1. diffusion of the pair of substitutional Ta and a vacancy on Si sites along the (211) twin boundary in C11b MoSi2: PBEsol (remark: not checked against measurements; may be too low, as the bulk's cell is small) energy change on moving the defect from bulk MoSi2 to the boundary (negative if energetically favourable) -2.91 eV